- Ti2Pt2SnSi in #6, point defect V_Ti, Wyckoff site 1b, x = 0.63, y = 0.5, z = 0.88, growth conditions minimizing the defect formation energy: r²SCAN with HSE06 band edges ΔHf (EF = E_VBM + Eg/2) 2.03 eV
- SrSnO3 in Imma, F on O's site, site 4e at 0 0.25 0.93, in the growth that favours it most: r²SCAN with HSE06 band edges (remark: further charges may be stable; The perfect crystal gains by a distortion that a defect or a carrier set off in another calculation, so it is probably unstable at 0 K, and these numbers are for the undistorted form) energy of formation for net charge +1 with the electron chemical potential at the VBM -2.17 eV, energy of formation for net charge 0 with the electron chemical potential at the VBM 1.28 eV
- NpB2C in #166: r2SCAN meta-GGA volume per atom 11 Å^3/atom
- MgAg2In in #225, single tantalum impurity atom: r2SCAN meta-GGA (remark: it replaces Ag) ΔH_soln (at solute saturation) 1.63 eV, solute relaxation volume 3.6 Å³ per solute atom
- strontium gallium tantalate in #87, point defect V_Ta, at the chemical potential limit most favorable to the defect: r²SCAN with HSE06 band edges energy of formation for net charge +3 with the electron chemical potential at the VBM 2.06 eV, energy of formation for net charge +2 with the electron chemical potential at the VBM 3.18 eV, energy of formation for net charge 0 with the electron chemical potential at the VBM 6.47 eV, energy of formation for net charge -1 with the electron chemical potential at the VBM 8.17 eV, energy of formation for net charge -2 with the electron chemical potential at the VBM 10.21 eV, energy of formation for net charge -3 with the electron chemical potential at the VBM 12.53 eV
- SnP2S6 in R3, (0001) surface, ending in 3 S over P, from the bulk band edges: HSE06 hybrid DFT CBM depth below vacuum 4.7 eV
- Cs3Au2Br11(010) slab in #14, Br termination above Cs, from the bulk band edges: HSE06 hybrid DFT E_vac − E_VBM 6.8 eV
- BaNi2S4(001) slab in #11, S termination above 2 S, from the bulk band edges: HSE06 hybrid DFT E_vac − E_VBM 7.0 eV
- w-aluminum nitride, Li_Al–Zn_Al: HSE06 hybrid DFT E(0/+1) - E_VBM 0.32 eV, E_CBM - E(0/+1) 5.28 eV, E(-1/0) - E_VBM 0.92 eV, E_CBM - E(-1/0) 4.68 eV, E(-2/-1) - E_VBM 1.66 eV, E_CBM - E(-2/-1) 3.94 eV
- LiEu4(CN2)3I3(11-21) slab in #194, N termination above I, from the bulk band edges: r2SCAN meta-GGA CBM depth below vacuum 2.4 eV
- C-type yttria, Si_Y–Si_Y: HSE06 hybrid DFT (remark: the host may rearrange around Si_Y–Si_Y(-2)) binding energy Eb (energy cost of separating the pair) for Si_Y′ + Si_Y′ ⇌ (Si_Y–Si_Y)′′ 0.68 eV
- C15 HfNi2 in Fd-3m, (110) surface, ending in half a plane of Ni over HfNi: r2SCAN meta-GGA work function 4.1 eV